Si(100)-(2×1), with one H on each dimer atom, V atom (in C6H18N3V; bonded to 3 N, and to Si of the surface) of the adsorbed product of the step Si-H* + V(NMe2)4 → Si-V(NMe2)3* + HNMe2, coverage 0.85 per nm² | r2SCAN ΔSCF on r2SCAN+rVV10 geometries (remark: its lab check passed, but had no case like this; its calibration, in a metal, may not carry over; the product may have lower forms; about the mean of a spin-split line; less sure for a transition metal in a compound) | core-level V 2p3/2 binding energy (from the vacuum level of the adsorbate-free surface, calibrated to one measured line): 518.43 eV